First-principles data

With HSE06, we obtain for C on O's site next to Nb on Zr's site in monoclinic ZrO2 [P21/c] (charge -2, spin 1/2, on the O site with 4 Zr at a mean 2.21 Å, about C1 symmetry, nucleus: Nb with 1 C at 2.02 Å and 6 O at 2.10 to 2.33 Å, part of the defect and with the most spin) (remark: transition-metal guests' couplings missed their lab check; the orbital term is left out, and may be large) an axial ⁹³Nb hyperfine coupling b (A∥ = a + 2b) of -92.0 MHz.
Calculations on C on O's site next to Nb on Hf's site in monoclinic HfO2 [P21/c] (charge -2, spin 1/2, on the O site with 4 Hf at a mean 2.20 Å, about C1 symmetry, nucleus: Nb with 1 C at 1.99 Å and 6 O at 2.10 to 2.36 Å, part of the defect and with the most spin) with HSE06 (remark: transition-metal guests' couplings missed their lab check; the orbital term is left out, and may be large) yield an axial ⁹³Nb hyperfine coupling b (A∥ = a + 2b) of -94.7 MHz.